Adsorbed atomic H on the (111) surface of cobalt metal [Fm-3m, #225] (unreconstructed, with the B step (close-packed, with a triangular microfacet), on the vicinal (332) surface with terraces 11.3 Å wide, one H per 7.3 Å of step, with H at the step, in an hcp hollow, bonded to 2 Co of the terrace and 1 Co of the step's edge) was studied in PBEsol, where its magnetic moment of H equals 0.0 μB.